Calculated properties

G0W0@ωB97X-D3(BJ)//ωB97X-D3(BJ) gives gaseous ZrCp2Me (name: bis(cyclopentadienyl)(methyl)zirconium) (remark: not checked against measurements) a binding energy of occupied level 13 (counted from the highest, with levels of like energy grouped) of 22.5 eV, a binding energy of occupied level 14 (counted from the highest, with levels of like energy grouped) of 26.8 eV, a binding energy of occupied level 15 (counted from the highest, with levels of like energy grouped) of 35.0 eV and a binding energy of occupied level 16 (counted from the highest, with levels of like energy grouped) of 35.5 eV.
G0W0@ωB97X-D3(BJ)//ωB97X-D3(BJ) predicts that gaseous TeOCl (name: chlorooxotellurium) (remark: not checked against measurements) has a binding energy of occupied level 13 (counted from the highest, with levels of like energy grouped) of 28.7 eV and a binding energy of occupied level 14 (counted from the highest, with levels of like energy grouped) of 29.6 eV.
G0W0@ωB97X-D3(BJ)//ωB97X-D3(BJ) predicts that gaseous W(NtBu)(NMe2) (name: (tert-butylimido)(dimethylamido)tungsten) (remark: not checked against measurements; a ground state's spin is unsure) has a binding energy of occupied level 13 (counted from the highest, with levels of like energy grouped) of 12.6 eV, a binding energy of occupied level 14 (counted from the highest, with levels of like energy grouped) of 12.8 eV, a binding energy of occupied level 15 (counted from the highest, with levels of like energy grouped) of 13.4 eV, a binding energy of occupied level 16 (counted from the highest, with levels of like energy grouped) of 13.7 eV, a binding energy of occupied level 17 (counted from the highest, with levels of like energy grouped) of 14.1 eV and a binding energy of occupied level 18 (counted from the highest, with levels of like energy grouped) of 14.9 eV.
G0W0@ωB97X-D3(BJ)//ωB97X-D3(BJ) gives gaseous Ru(PhEt)(chd) (name: (1,3-cyclohexadiene)(ethylbenzene)ruthenium) (remark: not checked against measurements) a binding energy of occupied level 13 (counted from the highest, with levels of like energy grouped) of 13.4 eV, a binding energy of occupied level 14 (counted from the highest, with levels of like energy grouped) of 13.8 eV, a binding energy of occupied level 15 (counted from the highest, with levels of like energy grouped) of 14.6 eV, a binding energy of occupied level 16 (counted from the highest, with levels of like energy grouped) of 14.8 eV, a binding energy of occupied level 17 (counted from the highest, with levels of like energy grouped) of 15.1 eV and a binding energy of occupied level 18 (counted from the highest, with levels of like energy grouped) of 15.8 eV.
G0W0@ωB97X-D3(BJ)//ωB97X-D3(BJ) predicts that gaseous BMe2Ph (name: dimethyl(phenyl)borane) has a binding energy of occupied level 13 (counted from the highest, with levels of like energy grouped) of 17.3 eV and a binding energy of occupied level 14 (counted from the highest, with levels of like energy grouped) of 19.5 eV.
G0W0@ωB97X-D3(BJ)//ωB97X-D3(BJ) predicts that gaseous MoCl4(thf)2 (name: tetrachlorobis(tetrahydrofuran)molybdenum) (remark: not checked against measurements) has a binding energy of occupied level 13 (counted from the highest, with levels of like energy grouped) of 11.8 eV, a binding energy of occupied level 14 (counted from the highest, with levels of like energy grouped) of 11.9 eV, a binding energy of occupied level 15 (counted from the highest, with levels of like energy grouped) of 12.0 eV, a binding energy of occupied level 16 (counted from the highest, with levels of like energy grouped) of 12.5 eV, a binding energy of occupied level 17 (counted from the highest, with levels of like energy grouped) of 12.7 eV and a binding energy of occupied level 18 (counted from the highest, with levels of like energy grouped) of 12.7 eV.
G0W0@ωB97X-D3(BJ)//ωB97X-D3(BJ) predicts that gaseous MnCp(CO)2(NH3) (name: amminedicarbonyl(cyclopentadienyl)manganese) (remark: not checked against measurements) has a binding energy of occupied level 13 (counted from the highest, with levels of like energy grouped) of 14.9 eV, a binding energy of occupied level 14 (counted from the highest, with levels of like energy grouped) of 17.6 eV, a binding energy of occupied level 15 (counted from the highest, with levels of like energy grouped) of 17.6 eV, a binding energy of occupied level 16 (counted from the highest, with levels of like energy grouped) of 17.6 eV, a binding energy of occupied level 17 (counted from the highest, with levels of like energy grouped) of 17.6 eV and a binding energy of occupied level 18 (counted from the highest, with levels of like energy grouped) of 17.9 eV.
G0W0@ωB97X-D3(BJ)//ωB97X-D3(BJ) gives gaseous SiF(OH)2 (name: fluorodihydroxosilicon) (remark: not checked against measurements) a binding energy of occupied level 13 (counted from the highest, with levels of like energy grouped) of 37.2 eV.
G0W0@ωB97X-D3(BJ)//ωB97X-D3(BJ) predicts that gaseous GeH(NH2)2 (name: diamidohydridogermanium) (remark: not checked against measurements) has a binding energy of occupied level 13 (counted from the highest, with levels of like energy grouped) of 26.7 eV.
G0W0@ωB97X-D3(BJ)//ωB97X-D3(BJ) predicts that gaseous InMe2(AsH3) (name: (arsine)dimethylindium) (remark: not checked against measurements) has a binding energy of occupied level 13 (counted from the highest, with levels of like energy grouped) of 23.2 eV and a binding energy of occupied level 14 (counted from the highest, with levels of like energy grouped) of 23.4 eV.
G0W0@ωB97X-D3(BJ)//ωB97X-D3(BJ) gives gaseous Mo(NCMe) (name: (acetonitrile)molybdenum) (remark: not checked against measurements) a binding energy of occupied level 13 (counted from the highest, with levels of like energy grouped) of 26.7 eV.
G0W0@ωB97X-D3(BJ)//ωB97X-D3(BJ) predicts that gaseous Mo(CNMe) (name: (methyl isocyanide)molybdenum) (remark: not checked against measurements; a ground state's spin is unsure) has a binding energy of occupied level 13 (counted from the highest, with levels of like energy grouped) of 27.9 eV.
G0W0@ωB97X-D3(BJ)//ωB97X-D3(BJ) gives gaseous LaEt2(OH) (name: diethyl(hydroxo)lanthanum) (remark: not checked against measurements) a binding energy of occupied level 13 (counted from the highest, with levels of like energy grouped) of 25.1 eV and a binding energy of occupied level 14 (counted from the highest, with levels of like energy grouped) of 29.1 eV.
G0W0@ωB97X-D3(BJ)//ωB97X-D3(BJ) predicts that gaseous NI2 (name: nitrogen diiodide) (remark: not checked against measurements) has a binding energy of occupied level 13 (counted from the highest, with levels of like energy grouped) of 19.9 eV, a binding energy of occupied level 14 (counted from the highest, with levels of like energy grouped) of 22.0 eV, a binding energy of occupied level 15 (counted from the highest, with levels of like energy grouped) of 25.8 eV and a binding energy of occupied level 16 (counted from the highest, with levels of like energy grouped) of 26.9 eV.
G0W0@ωB97X-D3(BJ)//ωB97X-D3(BJ) predicts that gaseous InMe(nPr) (name: methyl(propyl)indium) (remark: not checked against measurements) has a binding energy of occupied level 13 (counted from the highest, with levels of like energy grouped) of 19.1 eV, a binding energy of occupied level 14 (counted from the highest, with levels of like energy grouped) of 21.4 eV, a binding energy of occupied level 15 (counted from the highest, with levels of like energy grouped) of 21.7 eV, a binding energy of occupied level 16 (counted from the highest, with levels of like energy grouped) of 23.8 eV and a binding energy of occupied level 17 (counted from the highest, with levels of like energy grouped) of 24.7 eV.
G0W0@ωB97X-D3(BJ)//ωB97X-D3(BJ) gives gaseous WCl5(NHtBu) (name: (tert-butylamido)pentachlorotungsten) (remark: not checked against measurements) a binding energy of occupied level 13 (counted from the highest, with levels of like energy grouped) of 14.3 eV, a binding energy of occupied level 14 (counted from the highest, with levels of like energy grouped) of 14.3 eV, a binding energy of occupied level 15 (counted from the highest, with levels of like energy grouped) of 14.6 eV, a binding energy of occupied level 16 (counted from the highest, with levels of like energy grouped) of 14.9 eV, a binding energy of occupied level 17 (counted from the highest, with levels of like energy grouped) of 15.4 eV and a binding energy of occupied level 18 (counted from the highest, with levels of like energy grouped) of 16.0 eV.